With r2SCAN+rVV10, we obtain for SiH4 adsorbed on H/Ge(100)-(2×1) at one H per dimer atom (cell footprint 1.28 nm²) a shortest Si–H distance between the molecule and the surface (Si in the molecule, H in the surface) of 2.99 Å.
With r2SCAN+rVV10, we obtain for SiCl4 adsorbed on H/Si(100)-(2×1) at one H per dimer atom (cell footprint 1.18 nm²) a shortest Si–H distance between the molecule and the surface (Si in the molecule, H in the surface) of 3.13 Å.